DFT results

Au2Sn3 (space group P63/mmc) by HSE06 → density of states within about 0.2 eV of the Fermi energy 0.384 states/eV per atom
Bi4O4TeS (space group Cmmm) by PBEsol → excess enthalpy over a mechanical mixture of Pnnm Bi2O2S and Pnnm Bi2O2Te 21.06 meV per atom